Calculated properties

We ran DFT (r2SCAN) on CaRuO$_4$ (space group I4$_1$/amd) (-3% biaxial strain in the (001) plane, other dimensions held) and found that its calculated minimum direct band gap is 1.154 eV.